La2Si2O7 in C2/m, As on Si's site by hybrid DFT (HSE06) -> (-/+) transition level above the valence band 3.61 eV, (-/+) transition level below the conduction band 2.61 eV, (3-/-) transition level above the valence band 5.45 eV, (3-/-) transition level below the conduction band 0.77 eV